DFT results

Task: estimate the MACE-MPA-0 (machine-learned potential) result for Co6RuNi intermetallic in Pmm2.
Answer: isotropic shear modulus μ (Hill approximation) 97.65 GPa, Young's modulus E in the Hill approximation 253.8 GPa, Hill-averaged Poisson ratio 0.300, vL (polycrystal) 6.025 km/s, shear sound speed (polycrystalline) 3.221 km/s and Debye temperature from elastic wave velocities 477.0 K